We ran ωB97X-D3(BJ) on gaseous Rh(OAc)3⁻ (doublet, anion of: tris(acetato)rhodium) and found that its shortest center-to-ligand Rh-O distance is 2.036 angstrom, its longest center-to-ligand Rh–O distance is 2.687 angstrom, its smallest O–Rh–O bond angle is 54 degrees and its maximum O-Rh-O angle is 167 degrees.